DFT results

With DFT (PBEsol), we obtain for InSnSb [P3m1] (remark: doubtful) a density of states within about 0.4 eV of the Fermi level of 0.492 states/eV per atom.

With DFT (PBEsol), we obtain for trigonal Na2CdSTe [#156] a lowest optical phonon at the zone centre (negative if imaginary) of 76.10 cm⁻¹.

Calculations on a film with its surfaces parallel to the (110) planes of CuAu5Sn4 (about 12 Å thick, with Si for the outermost Sn) with vdW-DF2 yield a density of states within about 0.2 eV of the Fermi level of 0.427 states/eV per atom.

With DFT (PBEsol), we obtain for a Ru_Ag center in chalcopyrite AgAlS2 (1 in 10) a substitution energy of 2.63 eV.

Calculations on the (100) face of tetragonal WCoNi2 [#139] (3.5 Å film) with hybrid DFT (HSE06) (remark: doubtful: the cells may be in different spin or electronic states, so their differences needn't come from the stated change) yield a density of states within about 0.2 eV of the Fermi level of 0.644 states/eV per atom.

With DFT (r2SCAN), we obtain for a Sn_Pt center in L12 Mn3Pt [#221] (12.5% Sn) a lattice constant a of 3.948 Å, a mean distance from the doped site to its 12 nearest neighbours of 2.871 Å and a change in volume per atom of 1.086 %.

Calculations on rhombohedral CaTlSCl [#160] with r²SCAN+rVV10 yield a bulk modulus of 28 GPa.

Calculations on orthorhombic Ni3P [#63] with DFT (r2SCAN) yield an energy of formation of -0.43 eV per atom. In experiments on Ni3P (I-4), the formation enthalpy is -50.2 kcal/mol, or -0.544 eV/atom (298 K).

With DFT (r2SCAN), we obtain for hexagonal Sc3Pd2PtSn3 [#174] a density of states within about 0.4 eV of the Fermi level of 0.357 states/eV per atom.

Calculations on the (010) face of monoclinic Al2Si2O7 [#12] (12.2 Å film) with DFT (r2SCAN) yield an electron affinity of 2.51 eV.

Calculations on the (110) face of tetragonal TaPd5Zn4 [#123] (4.0 Å film) with vdW-DF2 yield a density of states within about 0.2 eV of the Fermi level of 0.611 states/eV per atom.

Calculations on the (010) face of monoclinic Pb4O2SBr2 [#12] (8.1 Å film) with DFT (r2SCAN) yield an electron affinity of 2.87 eV.